AuF4 (Fdd2) was studied in HSE06, where its computed bandgap energy equals 1.97 eV.

SrZnOTe (Pnma) was studied in r2SCAN shifted to the HSE06 gap, where its refractive index along the a axis at 589 nm equals 2.36, its refractive index along the b axis at 589 nm equals 2.56 and its refractive index along the c axis at 589 nm equals 2.36.

C13H8AuN3S2 (C2) was studied in r2SCAN+rVV10, where its VB1–VB2 splitting equals 0.01 eV.

CuMg14CoO16 (Pmmm) was studied in r2SCAN+U, where its size of the Co NMR quadrupolar coupling C_Q equals 105 MHz and its maximum cobalt nuclear quadrupole resonance (NQR) frequency equals 22.0 MHz.

Within r2SCAN, Mg4Rh3Cu (I4/mmm) is found to have a Rh 4d PDOS per atom integrated over occupied states of 8.9, an occupied Rh 4d band centre relative to E_F of -1.86 eV, a Cu 3d PDOS per atom integrated over occupied states of 9.8 and an occupied Cu 3d band centre relative to E_F of -3.00 eV.

Within r2SCAN+rVV10, AgC5O3NH4S (C2) is found to have an electron mass parallel to the b-axis of 1.6 m₀ and an effective mass of electrons at an angle of 23° to [10−1] of 41 m₀.

Within r2SCAN, SrWON2 (P21/c) is found to have an energy above the convex hull of 15 meV/atom, a cohesion energy of 6.03 eV/atom, a density ρ of 8.11 g/cc and a formation energy with SOC of -1.577 eV/atom.

Within r2SCAN, Au5AlSn4 (P-1) is found to have a DOS(E_F) (with SOC) of 0.36 per eV per atom.

The 99Ru Mössbauer spectrum of Y4Ru3Ga (P4/mmm) was studied in r2SCAN, where its average Mössbauer isomer shift (IS) referenced to ruthenium metal equals -0.14 mm/s.

RbOsO4 (I41/a) was studied in r2SCAN, where its Rb-site V_zz equals 0.026 ×10²¹ V/m², its η_Q(Rb) equals 0.00, its size of the Rb NMR quadrupolar coupling C_Q equals 0.085 MHz, its maximum rubidium nuclear quadrupole resonance (NQR) frequency equals 0.042 MHz, its O-site V_zz equals 6.84 ×10²¹ V/m² and its η_Q(O) equals 0.92.

Within r2SCAN, Sc2GaSi2 (P4/mbm) is found to have a partial DOS of Sc 3d states at E_F per eV and Sc atom of 0.42, a partial DOS of Ga 4s states at E_F per eV and Ga atom of 0.10, a partial DOS of Ga 4p states at E_F per eV and Ga atom of 0.097 and a partial DOS of Si 3p states at E_F per eV and Si atom of 0.13.

Within r2SCAN, Ca4CuZn (P4/mmm) is found to have an unscreened Drude plasma frequency ħω_p of 4.34 eV, a smallest eigenvalue of the unscreened plasma frequency tensor of 4.24 eV, a lowest plasmon energy of 9.80 eV, a negative of the ratio of the real to the imaginary part of the permittivity at 633 nm of 1.6, a solar absorptance of an opaque sample of 30 % and a fraction of daylight transmitted by a 10-nm-thick film of 57 %.

Sc5TaIr6 (Immm) was studied in r2SCAN, where its volume-normalised absorption cross-section of a small spherical particle in water over 400–700 nm equals 16 μm²/μm³ and its volume-normalised absorption cross-section of a small spherical particle in water over 700–1350 nm equals 4.3 μm²/μm³.

Within HSE06, KY2Ti2O5S2 (P4/mmm) is found to have a computed bandgap energy of 0.40 eV.

C22H13ClN2 (P-1) was studied in r2SCAN+rVV10, where its CBM effective mass equals 4.60 m₀.

Within HSE06, Mn3SnO8 (P2) is found to have a computed smallest direct gap of 2.39 eV and a computed band gap in the presence of spin-orbit coupling of 2.22 eV.

Ba8P5Se (I-4) was studied in r2SCAN+rVV10 (remark: metallic, and in good metals electrons carry most of the heat), where its bulk/shear modulus ratio equals 1.99, its compressional wave velocity equals 3.59 km/s, its transverse sound velocity equals 1.97 km/s, its average sound velocity equals 2.19 km/s, its Θ_D equals 203 K and its minimum phonon thermal conductivity equals 0.41 W/m·K.

Tl2SmTbS4 (P2/m) was studied in r2SCAN+rVV10, where its VB1–VB2 splitting equals 0.73 eV.

Within r2SCAN, Hf4MnN2 (Cmcm) is found to have a DOS(E_F) (with SOC) of 0.40 per eV per atom and a cohesive energy E_c including the spin-orbit interaction of 6.41 eV/atom.

Within r2SCAN, CaZn12 (I4/mmm) is found to have a volume-normalised absorption cross-section of a small spherical particle in water over 400–700 nm of 8.3 μm²/μm³ and a volume-normalised absorption cross-section of a small spherical particle in water over 700–1350 nm of 2.9 μm²/μm³.

Y2FeIr4P3 (P-4m2) was studied in r2SCAN, where its mean atomic volume equals 16.1 A^3/atom.

Within r2SCAN+rVV10, LiScIn2Cl6 (Fm-3m) is found to have a CBM effective mass of 3.30 m₀.

LaVF5 (C2/c) was studied in r2SCAN+U, where its spontaneous magnetization equals 0.30 T.

Within r2SCAN+rVV10, C2H4K2N2O5 (P21/c) is found to have an energy above the convex hull of 331 meV/atom, a cohesion energy of 4.28 eV/atom and a density ρ of 2.08 g/cc.